| formula | symmetry | theory | remark | result |
|---|---|---|---|---|
| BaCuHoS₃ | Cmcm, No. 63 | HSE | - | ΔH_f -1.9 eV atom⁻¹ |
| Ga21Si2As21 | P1 | r2SCANh | - | ΔH_f -0.4 eV atom⁻¹ |
| CdHgInO₁₄Ta₃Tl₂ | C2/m, No. 12 | r2SCAN+rVV10 | - | net spin moment 0.0 μB per atom |
| Ca8PtGe15O40 | P2 | r2SCANh | - | calculated bandgap energy 4.0 eV |
| AgO₂Y(01-12) slab | R-3m, No. 166 | r²SCAN | perhaps lowered by a distortion | γ_surf 0.6 J m⁻² |
| Ga₃Sc(10-10) slab | P6₃/mmc, No. 194 | r²SCAN | - | γ_surf 0.9 J m⁻² |
| ordered Cd₀.₂₅Zn₀.₇₅Se | I-42m, No. 121 | r2SCAN+rVV10 | - | ΔH_f -0.8 eV atom⁻¹ |
| F₆Ge₂Zn | Pmn2₁, No. 31 | r2SCAN+rVV10 | - | theoretical density 4.23 g/cm^3; energy relative to the most stable decomposition products 53 meV atom⁻¹; cohesion energy 4.02 eV atom⁻¹ |
| N₁₄O₈Si₁₅ | Cmc2₁, No. 36 | r²SCAN | - | net spin moment 0.0 μB per atom |
| AlRu₇Ti₆(10-10) slab | R-3, No. 148 | r²SCAN | - | work function Φ 4.2 eV |
| Cs3SbO | P-4m2 | HSE | - | calculated E_g^dir 0.91 eV |
| TiW₃ | Immm, No. 71 | r²SCAN | - | theoretical density 15.71 g/cm^3; energy relative to the most stable decomposition products 23 meV atom⁻¹; cohesion energy 7.20 eV atom⁻¹; DOS(E_F) 0.74 per eV per atom |